Relaxed structures from a DFT study of Sn on Si's site at the Si core of the Frank partial of vacancy type in SiC (P63mc)

They can include metastable forms and reference structures, such as a clean host or a free molecule. Learned potentials proposed many of the starting structures, and made any amorphous part.

The defect in the dipole's cell (C360Si359Sn), relaxed in r2SCAN:
720
Lattice="15.9459 -19.0004 0.0069 16.0182 19.0004 0.1043 0 0 12.3107" pbc="T T T"
C 15.935 -9.073 0.031
Si 19.472 -8.438 0.048
C 14.196 -6.486 0.05
C 21.251 -9.001 0.051
C 19.479 -6.55 0.07
Si 15.982 -5.929 0.067
Si 21.233 -5.873 0.073
C 16.031 -4.059 0.103
C 21.249 -4.007 0.091
C 10.71 -3.705 0.067
Si 17.795 -3.438 0.107
Si 12.55 -3.335 0.103
C 17.874 -1.565 0.145
Si 21.351 -0.921 0.138
C 8.988 2.862 0.119
C 19.484 3.426 0.148
Si 21.238 4.006 0.134
Si 16.029 4.057 0.15
C 10.688 5.601 0.116
Si 7.116 5.743 0.067
C 16.009 5.93 0.122
C 21.27 5.864 0.102
Si 12.457 6.372 0.119
Si 17.768 6.574 0.114
C 7.125 7.65 0.065
C 12.468 8.25 0.097
C 17.767 8.466 0.091
Si 10.659 8.676 0.087
Si 15.99 9.078 0.091
C 10.663 10.557 0.066
C 12.693 -1.51 0.185
Si 10.982 -0.87 0.234
Si 16.133 -0.935 0.157
C 16.122 0.93 0.187
Si 14.387 1.55 0.204
Si 19.511 1.554 0.197
C 14.292 3.409 0.161
Si 10.733 3.743 0.153
C 11.043 0.918 0.293
C 21.236 0.911 0.255
Si 9.223 1.023 0.398
Si 6.355 0.232 1.223
C 25.325 0.338 1.197
C 4.493 -0.356 1.346
C 7.999 -3.314 1.406
C 2.628 -2.9 1.445
Si 4.457 -2.304 1.419
Si 0.79 0.324 1.427
C 16.782 -16.753 1.471
C 18.616 -14.201 1.521
C 13.233 -14.035 1.503
Si 15.031 -13.488 1.514
Si 20.405 -13.52 1.548
C 15.042 -11.569 1.543
C 9.731 -11.087 1.52
Si 13.288 -10.816 1.536
C 7.945 -8.379 1.502
Si 11.514 -8.142 1.539
C 6.165 -5.669 1.477
Si 7.97 -5.219 1.463
Si 24.256 -1.163 1.489
C 30.896 -0.307 1.54
Si 27.199 0.514 1.462
C 6.348 2.284 1.48
Si 2.663 2.877 1.47
C 20.4 -11.591 1.574
Si 18.607 -10.998 1.562
C 18.597 -9.098 1.581
C 13.266 -8.925 1.554
C 23.923 -8.754 1.601
Si 16.829 -8.457 1.577
Si 22.116 -8.313 1.596
C 16.844 -6.567 1.603
C 22.114 -6.446 1.61
C 11.52 -6.26 1.557
Si 18.61 -5.938 1.613
Si 13.34 -5.829 1.591
Si 23.862 -5.725 1.602
C 18.647 -4.065 1.64
C 13.399 -3.981 1.637
C 23.838 -3.907 1.598
Si 15.184 -3.417 1.648
Si 20.397 -3.407 1.639
Si 9.818 -3.009 1.609
Si 25.505 -3.019 1.592
C 29.112 -2.938 1.57
C 27.358 2.519 1.57
Si 29.184 3.025 1.58
Si 8.037 3.305 1.632
Si 23.869 3.837 1.58
C 8.028 5.215 1.618
C 23.925 5.676 1.585
Si 25.754 6.016 1.606
Si 9.776 6.093 1.646
Si 20.412 6.516 1.642
C 9.796 7.976 1.628
Si 7.981 8.368 1.606
C 15.123 8.421 1.634
C 20.416 8.398 1.622
Si 23.993 8.733 1.61
Si 13.329 8.938 1.631
Si 18.654 9.081 1.625
C 13.32 10.837 1.609
C 18.641 10.979 1.607
Si 11.511 11.291 1.602
Si 22.202 11.422 1.603
Si 16.857 11.634 1.605
C 11.497 13.205 1.59
C 16.841 13.556 1.584
Si 13.218 14.083 1.583
Si 18.638 14.176 1.577
Si 14.973 16.753 1.557
C 15.279 -1.553 1.695
C 20.494 -1.545 1.678
Si 13.551 -0.915 1.722
Si 18.732 -0.937 1.688
C 18.687 0.929 1.738
Si 16.951 1.563 1.725
C 11.679 3.32 1.704
C 16.892 3.44 1.692
C 22.077 3.382 1.677
Si 13.409 3.988 1.695
Si 18.637 4.059 1.686
C 13.371 5.839 1.662
C 18.639 5.935 1.656
Si 15.125 6.535 1.657
C 9.951 -1.178 1.803
C 13.568 0.926 1.754
Si 11.828 1.506 1.806
Si 22.053 1.54 1.807
C 8.765 -0.068 2.045
C 7.282 -0.558 2.611
Si 7.181 -2.507 2.9
Si 3.566 0.306 2.918
Sn 24.385 1.218 2.883
C 14.039 -16.692 3.008
Si 15.872 -16.098 3.016
C 15.912 -14.172 3.049
Si 12.392 -13.281 3.047
Si 8.847 -7.842 3.042
C 8.833 -5.944 3.019
Si 5.312 -4.943 3.008
C 5.346 -3 2.968
C 1.719 -0.324 2.956
C 28.058 -0.277 3.047
C 3.585 2.237 3
Si 5.403 2.907 3.027
Si 17.712 -13.557 3.063
C 17.716 -11.638 3.094
C 12.39 -11.37 3.072
Si 15.942 -10.969 3.088
Si 21.263 -10.889 3.122
Si 10.64 -10.56 3.062
C 15.935 -9.073 3.109
C 21.25 -9.002 3.13
C 10.601 -8.669 3.072
Si 14.178 -8.363 3.102
Si 19.472 -8.437 3.126
Si 24.798 -8.05 3.141
C 14.196 -6.486 3.128
C 19.481 -6.548 3.148
C 24.799 -6.18 3.139
Si 15.982 -5.929 3.145
Si 10.662 -5.568 3.095
Si 26.524 -5.283 3.137
C 10.71 -3.705 3.145
C 26.498 -3.356 3.131
Si 22.995 -3.321 3.139
Si 28.16 -2.34 3.104
C 23.181 -1.413 3.114
Si 29.962 0.354 3.076
C 24.715 3.263 3.12
Si 26.554 3.357 3.121
C 5.382 4.869 3.08
C 26.618 5.278 3.141
Si 7.116 5.743 3.144
Si 23.071 6.345 3.146
C 7.125 7.65 3.143
C 23.075 8.217 3.149
C 10.663 10.556 3.144
C 21.303 10.853 3.145
C 15.974 10.981 3.148
Si 14.174 11.549 3.143
Si 19.537 11.59 3.142
C 14.147 13.491 3.125
C 19.528 13.51 3.12
Si 15.929 14.187 3.12
C 15.904 16.116 3.098
Si 17.728 16.751 3.086
Si 21.236 -5.869 3.152
C 16.032 -4.058 3.181
C 21.255 -4.001 3.17
Si 17.796 -3.438 3.186
Si 12.55 -3.335 3.18
C 17.875 -1.564 3.223
Si 16.134 -0.935 3.235
Si 21.368 -0.913 3.22
C 8.988 2.862 3.197
C 14.293 3.409 3.239
C 19.487 3.425 3.23
Si 10.733 3.743 3.231
Si 21.242 4.001 3.222
Si 16.03 4.057 3.229
C 10.688 5.601 3.194
C 16.01 5.93 3.2
C 21.273 5.861 3.185
Si 12.457 6.372 3.196
Si 17.769 6.573 3.192
C 12.468 8.25 3.174
C 17.768 8.466 3.169
Si 10.659 8.676 3.165
Si 21.319 8.964 3.157
Si 15.991 9.078 3.169
C 12.693 -1.51 3.262
Si 10.981 -0.87 3.312
C 16.124 0.93 3.267
Si 14.388 1.55 3.283
Si 19.52 1.553 3.293
C 11.043 0.918 3.37
C 21.25 0.921 3.356
Si 9.223 1.023 3.475
Si 6.355 0.232 4.301
C 4.493 -0.356 4.423
C 16.782 -16.753 4.549
Si 7.97 -5.219 4.54
C 7.999 -3.314 4.484
C 2.628 -2.9 4.523
Si 4.457 -2.304 4.496
Si 0.79 0.324 4.504
Si 2.663 2.877 4.548
C 18.616 -14.201 4.598
C 13.235 -14.033 4.581
Si 15.033 -13.486 4.593
Si 20.405 -13.52 4.626
C 15.043 -11.568 4.622
C 9.732 -11.085 4.598
Si 18.607 -10.998 4.64
Si 13.288 -10.816 4.617
C 13.266 -8.925 4.635
C 7.945 -8.378 4.581
Si 11.514 -8.142 4.618
C 11.52 -6.26 4.635
C 6.165 -5.669 4.555
C 29.112 -2.938 4.648
C 30.896 -0.307 4.619
C 25.351 0.357 4.608
Si 27.226 0.51 4.6
C 6.348 2.284 4.557
C 27.366 2.522 4.647
Si 14.974 16.754 4.635
C 20.4 -11.591 4.652
C 18.597 -9.098 4.659
C 23.923 -8.754 4.679
Si 16.829 -8.457 4.655
Si 22.116 -8.313 4.674
C 16.844 -6.567 4.681
C 22.115 -6.445 4.688
Si 18.61 -5.938 4.691
Si 13.34 -5.83 4.669
Si 23.863 -5.725 4.679
C 18.648 -4.064 4.718
C 13.399 -3.981 4.715
C 23.84 -3.907 4.679
Si 15.184 -3.417 4.725
Si 20.399 -3.405 4.718
Si 9.818 -3.009 4.687
Si 25.501 -3.01 4.674
Si 24.247 -1.147 4.665
Si 29.188 3.028 4.657
Si 8.037 3.305 4.71
Si 23.876 3.843 4.678
C 8.028 5.215 4.696
C 23.927 5.681 4.687
C 13.371 5.839 4.74
C 18.639 5.935 4.735
Si 25.756 6.019 4.684
Si 9.776 6.093 4.724
Si 15.124 6.536 4.735
Si 20.413 6.516 4.722
C 9.796 7.976 4.706
Si 7.981 8.368 4.684
C 15.123 8.421 4.712
C 20.416 8.398 4.701
Si 23.993 8.733 4.69
Si 13.329 8.938 4.709
Si 18.654 9.081 4.703
C 13.32 10.837 4.686
C 18.641 10.979 4.685
Si 11.511 11.291 4.681
Si 22.202 11.422 4.681
Si 16.857 11.634 4.682
C 11.497 13.205 4.67
C 16.841 13.556 4.662
Si 13.218 14.083 4.661
Si 18.638 14.176 4.655
C 15.279 -1.553 4.772
C 20.497 -1.543 4.754
Si 13.551 -0.915 4.799
Si 18.735 -0.937 4.766
C 13.568 0.926 4.832
C 18.689 0.928 4.824
Si 16.954 1.563 4.807
C 11.679 3.32 4.782
C 16.894 3.439 4.771
C 22.095 3.369 4.762
Si 13.409 3.988 4.773
Si 18.638 4.059 4.766
C 9.951 -1.179 4.88
Si 11.828 1.506 4.884
Si 22.164 1.52 4.934
C 8.765 -0.069 5.122
C 7.282 -0.558 5.688
C 5.346 -3 6.046
Si 7.18 -2.507 5.978
C 1.72 -0.324 6.033
Si 3.566 0.306 5.995
Si 24.511 1.26 5.973
C 14.043 -16.691 6.087
Si 15.874 -16.097 6.094
C 15.914 -14.172 6.127
Si 17.713 -13.556 6.141
Si 12.381 -13.295 6.124
C 12.383 -11.38 6.149
Si 10.637 -10.561 6.141
Si 8.847 -7.842 6.12
C 8.833 -5.944 6.097
Si 5.313 -4.943 6.086
C 28.098 -0.274 6.143
C 3.586 2.237 6.078
Si 5.403 2.907 6.105
C 17.717 -11.637 6.172
Si 15.942 -10.969 6.166
Si 21.263 -10.889 6.2
C 15.935 -9.073 6.187
C 21.251 -9.001 6.208
C 10.6 -8.671 6.151
Si 14.178 -8.363 6.18
Si 19.472 -8.437 6.204
Si 24.798 -8.048 6.22
C 14.196 -6.486 6.206
C 19.48 -6.55 6.226
C 24.801 -6.178 6.218
Si 15.982 -5.929 6.223
Si 21.235 -5.871 6.23
Si 10.662 -5.568 6.173
Si 26.524 -5.278 6.216
C 21.252 -4.005 6.249
C 10.71 -3.705 6.222
Si 22.991 -3.33 6.221
C 26.501 -3.348 6.212
Si 28.168 -2.339 6.185
C 23.155 -1.437 6.204
Si 29.975 0.354 6.164
C 24.693 3.092 6.185
Si 26.545 3.325 6.196
C 5.382 4.869 6.158
C 26.599 5.251 6.217
Si 7.116 5.743 6.222
Si 23.07 6.349 6.228
C 7.126 7.65 6.22
C 23.073 8.22 6.23
C 17.767 8.465 6.246
Si 10.659 8.676 6.243
Si 21.319 8.965 6.236
Si 15.99 9.078 6.246
C 10.663 10.557 6.222
C 21.303 10.854 6.222
C 15.974 10.981 6.225
Si 14.174 11.549 6.221
Si 19.537 11.591 6.22
C 14.148 13.491 6.202
C 19.528 13.51 6.198
Si 15.929 14.187 6.197
C 15.905 16.116 6.176
Si 17.729 16.751 6.164
C 16.032 -4.059 6.258
Si 17.796 -3.438 6.263
Si 12.55 -3.335 6.258
C 17.875 -1.565 6.3
C 12.692 -1.51 6.34
Si 16.134 -0.935 6.312
Si 21.363 -0.916 6.301
C 16.122 0.93 6.345
C 8.988 2.862 6.274
C 14.293 3.409 6.316
C 19.492 3.424 6.307
Si 10.733 3.743 6.309
Si 21.248 3.996 6.299
Si 16.03 4.057 6.306
C 10.688 5.601 6.271
C 16.009 5.93 6.277
C 21.274 5.858 6.263
Si 12.457 6.372 6.274
Si 17.768 6.573 6.27
C 12.468 8.25 6.252
Si 10.981 -0.87 6.389
C 11.042 0.918 6.448
C 21.281 0.916 6.44
Si 14.387 1.55 6.36
Si 19.54 1.552 6.368
Si 9.222 1.023 6.553
Si 6.355 0.232 7.378
C 4.493 -0.356 7.501
C 25.272 0.455 7.546
C 16.783 -16.753 7.627
C 6.165 -5.669 7.633
Si 7.97 -5.219 7.618
C 7.999 -3.313 7.562
C 2.629 -2.9 7.6
Si 4.457 -2.304 7.574
Si 0.795 0.324 7.584
C 6.348 2.284 7.635
Si 2.664 2.878 7.626
C 18.617 -14.201 7.676
C 13.232 -14.036 7.659
Si 15.031 -13.487 7.67
Si 20.405 -13.52 7.704
C 15.041 -11.569 7.699
C 20.4 -11.591 7.73
C 9.729 -11.093 7.675
Si 18.607 -10.998 7.718
Si 13.285 -10.82 7.693
C 18.597 -9.098 7.737
C 13.265 -8.928 7.711
Si 16.829 -8.457 7.733
C 7.945 -8.378 7.659
Si 11.514 -8.143 7.696
C 11.52 -6.261 7.713
Si 13.34 -5.83 7.747
C 29.115 -2.939 7.727
Si 24.233 -1.109 7.71
C 30.905 -0.307 7.7
Si 27.2 0.527 7.652
C 27.367 2.521 7.726
Si 29.189 3.027 7.735
Si 23.875 3.806 7.743
C 11.498 13.206 7.748
C 16.842 13.556 7.739
Si 13.219 14.083 7.739
Si 18.639 14.175 7.732
Si 14.977 16.753 7.714
C 23.924 -8.754 7.757
Si 22.117 -8.311 7.751
C 16.844 -6.568 7.759
C 22.118 -6.443 7.765
Si 18.61 -5.939 7.768
Si 23.867 -5.72 7.758
C 18.646 -4.065 7.796
C 13.399 -3.981 7.792
C 23.848 -3.901 7.757
Si 15.183 -3.418 7.803
Si 20.396 -3.407 7.795
Si 9.818 -3.009 7.764
Si 25.501 -2.985 7.75
C 15.277 -1.554 7.849
C 20.491 -1.545 7.832
Si 18.732 -0.938 7.843
Si 8.037 3.305 7.787
C 16.894 3.439 7.847
C 22.09 3.363 7.842
Si 13.408 3.988 7.85
Si 18.64 4.058 7.841
C 8.028 5.215 7.774
C 23.93 5.653 7.751
C 13.371 5.839 7.817
C 18.639 5.934 7.812
Si 25.752 6.008 7.761
Si 9.776 6.093 7.802
Si 15.124 6.536 7.812
Si 20.412 6.513 7.798
C 9.796 7.976 7.784
Si 7.981 8.369 7.761
C 15.123 8.422 7.789
C 20.415 8.396 7.778
Si 23.993 8.733 7.768
Si 13.328 8.938 7.786
Si 18.653 9.08 7.781
C 13.319 10.837 7.764
C 18.641 10.979 7.762
Si 11.511 11.292 7.759
Si 22.202 11.422 7.759
Si 16.857 11.634 7.76
Si 13.55 -0.915 7.876
C 13.566 0.926 7.908
C 18.695 0.928 7.895
Si 16.957 1.562 7.88
C 11.678 3.32 7.859
C 9.951 -1.178 7.958
Si 11.827 1.506 7.961
Si 22.168 1.517 8.021
C 8.765 -0.068 8.2
C 7.282 -0.558 8.766
Si 24.484 1.277 9.003
C 5.346 -3 9.123
Si 7.181 -2.507 9.056
C 1.724 -0.324 9.111
Si 3.568 0.306 9.074
C 14.041 -16.692 9.165
Si 15.874 -16.098 9.172
C 15.912 -14.172 9.204
Si 17.712 -13.557 9.219
Si 12.38 -13.296 9.203
C 17.716 -11.638 9.249
C 12.382 -11.382 9.228
Si 15.941 -10.969 9.243
Si 10.636 -10.565 9.218
C 10.6 -8.673 9.228
Si 8.848 -7.842 9.197
C 8.833 -5.943 9.175
Si 5.313 -4.943 9.164
C 28.071 -0.273 9.205
Si 29.969 0.355 9.234
C 3.586 2.237 9.156
Si 5.404 2.907 9.182
C 5.382 4.869 9.235
Si 17.73 16.751 9.242
Si 21.263 -10.889 9.277
C 15.935 -9.074 9.264
C 21.251 -9.001 9.285
Si 14.178 -8.365 9.257
Si 19.472 -8.437 9.282
Si 24.798 -8.049 9.297
C 14.196 -6.487 9.283
C 19.481 -6.549 9.304
C 24.801 -6.178 9.295
Si 15.982 -5.93 9.301
Si 21.236 -5.87 9.307
Si 10.662 -5.568 9.251
Si 26.523 -5.275 9.292
C 16.03 -4.059 9.336
C 21.253 -4.004 9.325
C 10.71 -3.704 9.3
Si 17.793 -3.439 9.34
Si 12.55 -3.335 9.335
Si 22.992 -3.323 9.293
C 26.496 -3.344 9.287
Si 28.163 -2.338 9.26
C 23.154 -1.427 9.268
C 24.694 3.097 9.261
Si 26.542 3.326 9.274
C 26.599 5.25 9.296
C 10.688 5.601 9.349
Si 7.116 5.743 9.3
C 21.273 5.856 9.339
Si 23.073 6.334 9.3
Si 17.767 6.574 9.346
C 7.126 7.65 9.298
C 12.468 8.25 9.33
C 23.075 8.21 9.304
C 17.767 8.466 9.323
Si 10.659 8.675 9.32
Si 21.32 8.962 9.312
Si 15.99 9.078 9.324
C 10.663 10.556 9.299
C 21.304 10.852 9.3
C 15.974 10.981 9.303
Si 14.175 11.549 9.299
Si 19.538 11.59 9.297
C 14.149 13.49 9.28
C 19.528 13.51 9.276
Si 15.93 14.187 9.275
C 15.907 16.115 9.254
C 17.871 -1.566 9.376
C 12.692 -1.51 9.417
Si 16.131 -0.935 9.389
Si 21.358 -0.916 9.377
C 16.12 0.93 9.417
Si 14.386 1.55 9.436
Si 19.535 1.552 9.443
C 8.988 2.862 9.352
C 14.292 3.409 9.393
C 19.489 3.424 9.384
Si 10.733 3.743 9.386
Si 21.245 3.994 9.375
Si 16.029 4.057 9.382
C 16.008 5.93 9.354
Si 12.457 6.372 9.351
Si 10.981 -0.87 9.467
C 11.043 0.918 9.526
C 21.271 0.915 9.517
Si 9.222 1.023 9.63
Si 6.355 0.232 10.457
C 7.999 -3.313 10.639
C 4.494 -0.356 10.579
C 25.259 0.457 10.564
C 16.783 -16.753 10.704
C 13.231 -14.037 10.737
Si 15.03 -13.488 10.748
C 7.945 -8.379 10.735
C 6.165 -5.669 10.71
Si 7.97 -5.219 10.696
C 2.629 -2.9 10.679
Si 4.457 -2.304 10.652
Si 0.794 0.323 10.659
Si 27.191 0.527 10.716
C 6.348 2.284 10.713
Si 2.664 2.877 10.703
C 18.617 -14.201 10.753
Si 20.405 -13.52 10.781
C 15.04 -11.569 10.777
C 20.4 -11.591 10.807
C 9.729 -11.094 10.754
Si 18.607 -10.998 10.795
Si 13.285 -10.821 10.771
C 18.597 -9.098 10.814
C 13.265 -8.928 10.788
C 23.924 -8.754 10.834
Si 16.829 -8.457 10.81
Si 22.117 -8.311 10.829
Si 11.514 -8.143 10.772
C 16.843 -6.568 10.836
C 22.117 -6.443 10.843
C 11.52 -6.261 10.79
Si 18.609 -5.939 10.845
Si 13.34 -5.83 10.824
Si 23.867 -5.72 10.834
C 23.846 -3.9 10.831
Si 9.818 -3.009 10.842
Si 25.499 -2.983 10.828
C 29.114 -2.939 10.802
Si 24.229 -1.108 10.77
C 30.904 -0.307 10.772
C 27.363 2.52 10.803
Si 29.186 3.026 10.813
Si 23.873 3.802 10.821
C 23.929 5.65 10.828
Si 25.751 6.007 10.839
Si 7.981 8.369 10.839
Si 23.993 8.732 10.843
C 13.32 10.837 10.842
C 18.641 10.979 10.84
Si 11.511 11.291 10.835
Si 22.202 11.421 10.836
Si 16.857 11.634 10.838
C 11.498 13.205 10.822
C 16.842 13.556 10.817
Si 13.219 14.083 10.815
Si 18.639 14.175 10.81
Si 14.976 16.753 10.789
C 18.645 -4.066 10.872
C 13.399 -3.981 10.87
Si 15.183 -3.417 10.88
Si 20.394 -3.409 10.87
C 15.278 -1.553 10.927
C 20.485 -1.548 10.907
Si 18.727 -0.938 10.918
Si 8.037 3.305 10.865
C 11.679 3.32 10.937
C 16.891 3.439 10.924
C 22.087 3.363 10.918
Si 13.409 3.988 10.928
Si 18.635 4.059 10.917
C 8.028 5.215 10.851
C 13.371 5.839 10.895
C 18.637 5.935 10.888
Si 9.776 6.093 10.879
Si 15.124 6.536 10.89
Si 20.41 6.516 10.873
C 9.796 7.976 10.862
C 15.123 8.421 10.867
C 20.415 8.398 10.854
Si 13.329 8.938 10.864
Si 18.653 9.081 10.858
C 9.951 -1.178 11.036
Si 13.551 -0.915 10.954
C 13.567 0.926 10.986
C 18.681 0.927 10.965
Si 11.827 1.506 11.039
Si 16.948 1.563 10.954
Si 22.161 1.515 11.09
C 8.765 -0.068 11.278
C 7.282 -0.558 11.844
Si 24.487 1.26 12.047
Si 7.181 -2.507 12.133
C 14.041 -16.692 12.241
Si 15.873 -16.098 12.249
Si 5.313 -4.944 12.241
C 5.346 -3 12.201
C 1.72 -0.324 12.189
Si 3.566 0.306 12.151
C 3.586 2.237 12.233
C 15.913 -14.172 12.281
Si 17.712 -13.557 12.296
Si 12.379 -13.296 12.281
C 17.716 -11.638 12.327
C 12.382 -11.381 12.306
Si 15.942 -10.969 12.321
Si 10.636 -10.563 12.295
C 10.6 -8.672 12.304
Si 14.178 -8.363 12.334
Si 8.847 -7.843 12.274
C 8.833 -5.944 12.252
Si 10.662 -5.568 12.328
Si 28.166 -2.338 12.335
C 23.142 -1.438 12.332
C 28.089 -0.274 12.269
Si 29.971 0.353 12.305
Si 5.403 2.907 12.26
C 24.69 3.084 12.343
C 5.382 4.869 12.313
C 15.904 16.116 12.332
Si 17.728 16.751 12.319
Si 21.263 -10.889 12.355
Si 24.798 -8.048 12.374
C 24.8 -6.178 12.372
Si 26.525 -5.28 12.366
C 26.501 -3.352 12.359
Si 22.986 -3.331 12.365
Si 26.538 3.324 12.354
C 26.597 5.249 12.374
Si 23.069 6.347 12.371
C 23.073 8.218 12.378
Si 21.318 8.965 12.389
C 21.303 10.853 12.377
C 15.974 10.981 12.381
Si 14.174 11.549 12.376
Si 19.537 11.59 12.375
C 14.148 13.491 12.357
C 19.528 13.51 12.354
Si 15.929 14.187 12.353
